Simulation summary

Calculations on Cd4Hg4S7Se (P3m1) with GGA-PBEsol yield a formation energy of -0.41 eV/atom.
Calculations on Sc2RhSn (P4/mmm) with HSE06 hybrid DFT (remark: doubtful: it includes the strain energy of another functional's geometry) yield a formation energy of -0.89 eV/atom.
With r2SCAN+D3(BJ)-ATM+SOC, we obtain for Cu3Zn2Al (Cmmm) a formation energy of -0.16 eV/atom.
With r2SCAN-L, we obtain for ZnTaPt2 (Pmm2) a formation energy of -0.50 eV/atom.
With optB88-vdW, we obtain for Hf2VS3Se3 (P3m1) (remark: doubtful: it includes the strain energy of another functional's geometry) a formation energy of -1.27 eV/atom.
Calculations on BaPb5Sr2Ta4O18 (P-6) with GGA-PBEsol yield a formation energy of -2.38 eV/atom.
With HSE06 hybrid DFT, we obtain for YIn2Ga2N5 (Imm2) a formation energy of -0.40 eV/atom.
With GGA-PBEsol, we obtain for AgHg2InSe3S (Cm) a formation energy of -0.30 eV/atom.